With LDA, we obtain for S-site As (next to 5 Pb and 1 Sn) in SnPb$_{4}$S$_{5}$ in C2/m (1 in 15) (remark: doubtful: it includes the strain energy of another functional's geometry) a substitution energy E$_{sub}$ of 1.00 eV.

Calculations on Fe substituting for Co in Y5Co2Pt in Fmmm (1 in 8) with HSE06 yield a substitution energy E$_{sub}$ of 1.34 eV.

Calculations on Ir-site Ni (next to 3 Al and 6 Th) in AlIrTh in P31m (1 in 9) with r2SCAN+rVV10 yield a substitution energy E$_{sub}$ of 1.24 eV.

With HSE06+D3(BJ), we obtain for Hf-site Sb (4-fold site) in ZrHfS$_{3}$Te in P2/m (1 in 4) (remark: doubtful: it includes the strain energy of another functional's geometry) a substitution energy E$_{sub}$ of 4.32 eV.

Calculations on S-site Cl (next to 2 Cd and 2 Zn) in Zn$_{3}$CdMg$_{2}$S$_{6}$ in Cm (1 in 12) with vdW-DF3-opt2 yield a substitution energy E$_{sub}$ of 1.26 eV.

Calculations on vanadium-site Nb in Ir$_{3}$V in Pm-3m (1 in 8) with LDA (remark: doubtful: it includes the strain energy of another functional's geometry) yield a substitution energy E$_{sub}$ of -0.47 eV.

Calculations on Br-site Te in CsGeBiBr$_{6}$ in P312 (1 in 18) with PBEsol yield a substitution energy E$_{sub}$ of 2.28 eV.

With PET-OMAD-S+D3(BJ) (machine-learned potential), we obtain for Bi substituting for Cd in chalcopyrite CdSnAs2 in I-42d (1 in 8) a substitution energy E$_{sub}$ of 1.21 eV.

With SevenNet-l3i5 (machine-learned potential), we obtain for N-site F (site 2 of 2) in Nb$_{6}$CN$_{2}$ in P312 (1 in 6) a substitution energy E$_{sub}$ of 0.87 eV.

With PET-OMat-S (machine-learned potential), we obtain for Mo-site Pb in alpha-MoTe$_{2}$ (1 in 8) (remark: doubtful: it includes the strain energy of another functional's geometry) a substitution energy E$_{sub}$ of 3.13 eV.

Calculations on C-site Si in GaTi$_{2}$C in R3m (1 in 7) with PBEsol yield a substitution energy E$_{sub}$ of 3.10 eV.

With PBEsol, we obtain for C substituting for P in CaIrNiP2 in I-4m2 (1 in 10) a substitution energy E$_{sub}$ of 2.34 eV.

Calculations on Se-site I (site 1 of 5) in ZrHf$_{3}$S$_{3}$Se$_{5}$ in P1 (1 in 10) with PBEsol (remark: doubtful: it includes the strain energy of another functional's geometry) yield a substitution energy E$_{sub}$ of 0.17 eV.

Calculations on In-site Cd in InHfMg$_{2}$ in P4/mmm (1 in 8) with N12 yield a substitution energy E$_{sub}$ of 0.53 eV.

With SCAN+rVV10, we obtain for As-site Sn in ScBa$_{2}$AsO$_{6}$ in Fm-3m (1 in 4) (remark: doubtful: it includes the strain energy of another functional's geometry) a substitution energy E$_{sub}$ of 0.67 eV.

With PET-OMAD-S (machine-learned potential), we obtain for Cd-site Al in Zn$_{2}$Hg$_{2}$CdS$_{5}$ in R3m (1 in 4) a substitution energy E$_{sub}$ of -1.14 eV.

Calculations on Sc-site Hf in Ga$_{2}$AgAu$_{2}$Sc in P-3m1 (1 in 6) with PET-MAD-S 1.6 (machine-learned potential) yield a substitution energy E$_{sub}$ of 0.81 eV.

Calculations on Te-site Br in stannite HgCu$_{2}$SiTe$_{4}$ in I-42m (1 in 16) with r2SCAN+SOC (remark: doubtful: it includes the strain energy of another functional's geometry) yield a substitution energy E$_{sub}$ of 0.45 eV.

With r2SCAN, we obtain for Si-site Cu in Ni$_{2}$HfSi$_{2}$ in I4/mmm (1 in 10) a substitution energy E$_{sub}$ of 1.85 eV.

Calculations on Hf-site Ru in 1T-HfTe$_{2}$ (1 in 9) with PET-OMAD-S (machine-learned potential) (remark: doubtful: it includes the strain energy of another functional's geometry) yield a substitution energy E$_{sub}$ of 2.57 eV.

With r2SCAN, we obtain for In-site Mo in zincblende InAs (1 in 16) (remark: doubtful) a substitution energy E$_{sub}$ of 2.59 eV.

Calculations on P substituting for Sb (site 2 of 3) in Al6AsSb5 in C2 (1 in 20) with r2SCAN yield a substitution energy E$_{sub}$ of -0.59 eV.

With LDA, we obtain for Si-site Pb (site 8 of 9) in Sn$_{6}$GeSi$_{9}$ in Cm (1 in 27) (remark: doubtful: it includes the strain energy of another functional's geometry) a substitution energy E$_{sub}$ of 0.37 eV.

Calculations on Ti-site Rh in ilmenite TiNiO$_{3}$ (1 in 8) with r2SCAN+rVV10 (remark: not the ground state) yield a substitution energy E$_{sub}$ of 7.70 eV.